Simulation summary

Crystal	Functional	Remark	Result
lead titanate/Ba0.5Sr0.5Sn0.25Ti0.75O3 heterojunction, coherently strained to (001)-oriented Ba0.5Sr0.5Sn0.25Ti0.75O3	a dielectric-dependent hybrid + SOC	this method failed a lab check: barrier for electrons	conduction band step from the first layer to the second layer 0.127 eV
lanthanum yttrium oxide (001) (Pnma) grown on copper (110) (Fm-3m)	r2SCAN+rVV10	it rests on a soft mode; an idealized interface; this method failed its lab check	inverse interface capacitance 1/C_i (ions relaxed) 0.5 m²/F; relaxed-ion interfacial contribution to the equivalent oxide thickness 0.2 Å
samarium (0001) (P63/mmc) grown on Mo3B2 (100) (P4/mbm)	r2SCAN+rVV10	-	work per unit area to separate the interface into two free surfaces 3.63 J/m²; minimum distance across the interface d_min 2.65 Å; ΔΦ (film relative to the substrate) -1.19 eV
CoAl(110) on KCl(110) (rock salt structure)	r2SCAN+rVV10 with HSE06 band edges	-	φ_Bn 2.82 eV
nickel (111) bonded to yttrium tantalate (010)	r2SCAN+rVV10 with HSE06 band edges	-	φ_Bn 1.26 eV
Na(110) on HfO2(111) (baddeleyite structure)	r2SCAN+rVV10	this method failed a lab check: a work of adhesion's change between two substrates	reversible work per unit area to separate the interface into two free surfaces 0.64 J/m²; W_ad (capped at 2γ_metal) 0.53 J/m²; θ_c 0 °
ScPd on O-terminated diamond(001)	r²SCAN	-	specific interfacial energy -6.23 J/m²
strontium disulfide (112) (I4/mcm)/SrAgP (10-12) (P63/mmc) interface	r2SCAN+rVV10 with HSE06 band edges	-	valence band step from the substrate to the film -1.38 eV; conduction band step from the substrate to the film 0.05 eV
P4/mmm MnPt(110) on F-43m AlP(110)	r2SCAN+rVV10	this method failed a lab check: work of separation	work per unit area to separate the interface into two free surfaces 2.23 J/m²
zinc telluride (110) (F-43m)/aluminum antimonide (110) (F-43m) interface	r2SCAN+rVV10 with HSE06 band edges	this method missed its lab check	conduction band step from the substrate to the film 0.10 eV
Al(001) on Pd2Si(11−21) (Fe2P structure)	r2SCAN+rVV10	this method failed its lab check	reversible work per unit area to separate the interface into two free surfaces 2.79 J/m²; W_ad (capped at 2γ_metal) 2.39 J/m²; θ_c 0 °
indium nitride (10-10) (P63mc)/carbon (100) (Fd-3m) interface, coincidence cell 3	HSE	this method missed its lab check	valence band step from the substrate to the film -0.42 eV; conduction band step from the substrate to the film -5.03 eV
palladium (001) bonded to hafnium germanate (112)	r2SCAN+rVV10	-	separation between the metal and substrate slabs 1.57 Å
potassium niobate/Ba0.5Pb0.5Sn0.25Ti0.75O3 heterojunction, coherently strained to (001)-oriented PbTiO3	a dielectric-dependent hybrid + SOC	this method failed a lab check: barrier for electrons	conduction band step from the first layer to the second layer 0.467 eV
niobium (110) bonded to lanthanum scandate (001)	r2SCAN+rVV10	this method failed a lab check: a work of adhesion's change between two substrates	reversible work per unit area to separate the interface into two free surfaces 2.08 J/m²; W_ad (capped at 2γ_metal) 2.08 J/m²; θ_c 99 °
zirconia (001) (P42/nmc) grown on copper tantalum sulfide (100) (P-43m)	r2SCAN+rVV10	-	minimum distance across the interface d_min 2.06 Å